| compound | space group | method | remark | result |
|---|---|---|---|---|
| Tb(NO3)3 | P21/c | r2SCAN+rVV10 | 4f levels left out | E<sub>exf</sub> per unit area 15.3 meV/Å²; exfoliation energy E<sub>exf</sub> 17 meV per atom; monolayer IP 8.60 eV; electron affinity (EA) of a single layer 4.68 eV; monolayer thickness between outermost atomic centers 9.56 Å |
| Pt<sub>3</sub>ZnO<sub>8</sub> | R-3m | r2SCAN+rVV10 | - | E<sub>exf</sub> per unit area 27.5 meV/Å²; exfoliation energy E<sub>exf</sub> 77 meV per atom; exfoliation energy relative to a lower-energy bulk stacking 28.4 meV/Å²; Fermi-level DOS of the isolated layer 0.35 per eV per atom |
| Cu2PdF8 | C2/m | r2SCAN+rVV10 | - | E<sub>exf</sub> per unit area 24.1 meV/Å²; exfoliation energy E<sub>exf</sub> 82 meV per atom; monolayer IP 8.13 eV; electron affinity (EA) of a single layer 6.81 eV |
| Nb<sub>4</sub>PtCo<sub>2</sub>Se<sub>12</sub> | C2/m | r2SCAN+rVV10 | - | E<sub>exf</sub> per unit area 22.3 meV/Å²; exfoliation energy E<sub>exf</sub> 73 meV per atom; Φ<sub>monolayer</sub> 5.34 eV; monolayer thickness between outermost atomic centers 5.22 Å; basal spacing of the crystal 6.55 Å |
| PtPd<sub>3</sub>Se<sub>8</sub> | R-3m | r2SCAN+rVV10 | - | E<sub>exf</sub> per unit area 20.9 meV/Å²; exfoliation energy E<sub>exf</sub> 82 meV per atom; exfoliation energy relative to a lower-energy bulk stacking 26.9 meV/Å² |
| NaCl·H2O | Pmma | r2SCAN+rVV10 | - | E<sub>exf</sub> per unit area 53.1 meV/Å²; exfoliation energy E<sub>exf</sub> 138 meV per atom; monolayer IP 5.63 eV; electron affinity (EA) of a single layer 1.41 eV |
| Ta2Se3S | P-1 | r2SCAN+rVV10 | - | E<sub>exf</sub> per unit area 21.9 meV/Å²; exfoliation energy E<sub>exf</sub> 75 meV per atom; exfoliation energy relative to a lower-energy bulk stacking 23.6 meV/Å²; Fermi-level DOS of the isolated layer 0.48 per eV per atom; Φ<sub>monolayer</sub> 4.87 eV |
| ThAg<sub>3</sub>Br<sub>8</sub> | R-3m | r2SCAN+rVV10 | - | E<sub>exf</sub> per unit area 12.7 meV/Å²; exfoliation energy E<sub>exf</sub> 60 meV per atom; Fermi-level DOS of the isolated layer 0.50 per eV per atom; Φ<sub>monolayer</sub> 6.67 eV |
| Pb<sub>3</sub>CaBr<sub>8</sub> | R-3m | r2SCAN+rVV10 | - | E<sub>exf</sub> per unit area 10.6 meV/Å²; exfoliation energy E<sub>exf</sub> 59 meV per atom; monolayer IP 7.26 eV |
| nickel iodide | R-3m | r2SCAN+U+rVV10 | - | E<sub>exf</sub> per unit area 14.9 meV/Å²; exfoliation energy E<sub>exf</sub> 67 meV per atom; monolayer IP 6.06 eV |
| VTa<sub>2</sub>F<sub>12</sub> | P-1 | r2SCAN+U+rVV10 | - | E<sub>exf</sub> per unit area 17.6 meV/Å²; exfoliation energy E<sub>exf</sub> 28 meV per atom; monolayer IP 6.02 eV |
| CdPb<sub>2</sub>I<sub>6</sub> | P-31m | r2SCAN+rVV10 | - | E<sub>exf</sub> per unit area 11.2 meV/Å²; exfoliation energy E<sub>exf</sub> 65 meV per atom; exfoliation energy relative to a lower-energy bulk stacking 11.5 meV/Å² |
| IrAgBr<sub>4</sub> | C2/m | r2SCAN+rVV10 | - | E<sub>exf</sub> per unit area 18.0 meV/Å²; exfoliation energy E<sub>exf</sub> 80 meV per atom; monolayer IP 5.42 eV |
| NiCoS4 | C2/m | r2SCAN+rVV10 | - | E<sub>exf</sub> per unit area 39.7 meV/Å²; exfoliation energy E<sub>exf</sub> 128 meV per atom; rigid-layer exfoliation energy 48.8 meV/Å²; exfoliation energy relative to a lower-energy bulk stacking 40.5 meV/Å²; Fermi-level DOS of the isolated layer 0.49 per eV per atom |
| tellurium dioxide | P-1 | r2SCAN+rVV10 | - | E<sub>exf</sub> per unit area 32.4 meV/Å²; exfoliation energy E<sub>exf</sub> 105 meV per atom; monolayer IP 6.15 eV; electron affinity (EA) of a single layer 2.80 eV |
| NaAuBr4 | P21/c | r2SCAN+rVV10 | - | E<sub>exf</sub> per unit area 14.5 meV/Å²; exfoliation energy E<sub>exf</sub> 71 meV per atom; monolayer IP 7.23 eV |